According to DFT-LDA, ordered Sc0.5Ga0.5N (space group No. 156) has a G_Hill of 59.62 GPa, an aggregate Young's modulus Y (VRH) of 159.9 GPa, an elastic stiffness c11 of 274.6 GPa, an elastic stiffness c12 of 129.5 GPa and an elastic stiffness c13 of 129.5 GPa.